Computed values

Formula; Symmetry; Theory; Remark; Result; measured
szomolnokite (FeSO4·H2O); C2/c; PBEsol; -; total magnetic moment per atom 0.0 μ_B/atom; -
V3RuP4; Pmna; r2SCAN; -; "density ρ 5.87 g/cm3; decomposition energy (negative if stable) 56 meV/atom; cohesive energy (E_coh) 5.03 eV atom⁻¹; DOS at the Fermi level 0.47 per eV per atom"; -
Na3Fe5O8; P-4; r2SCANh; -; "energy gap at the r²SCANh level 1.47 eV; r²SCANh direct–fundamental gap difference 0.30 eV"; -
Sr2NiTaO6; Fm-3m; r2SCAN+U; the magnetic order is undecided; total magnetic moment per atom 0.1 μ_B/atom; -
KAgCu(CN)3; Cm; r2SCAN; -; V/N 20 Å3/atom; -
V2SF2; R3m; r2SCAN; -; total magnetic moment per atom 0.0 μ_B/atom; -
USeS; P4/nmm; r2SCAN; the crystal is unstable; energy release (−ΔE) for reaction with water ice 0.53 eV per molecule; -
Li6Sb; Immm; PBE; -; V/N 20 Å3/atom; -
alpha-CsReO4; I41/amd; r2SCAN; -; heat of formation -2.0 eV atom⁻¹; CsReO4 (Pnma): formation enthalpy -1076 kJ/mol (298 K)
Rb3AuH5; I4/mcm; r2SCAN; -; "density ρ 4.07 g/cm3; decomposition energy (negative if stable) 56 meV/atom; cohesive energy (E_coh) 2.12 eV atom⁻¹; DOS at the Fermi level 0.24 per eV per atom"; -
TaO2Cl2; Cccm; r2SCAN+rVV10; -; total magnetic moment per atom 0.0 μ_B/atom; -
Li2Mn2AlP3; Imm2; r2SCAN+rVV10; -; total magnetic moment per atom 0.0 μ_B/atom; -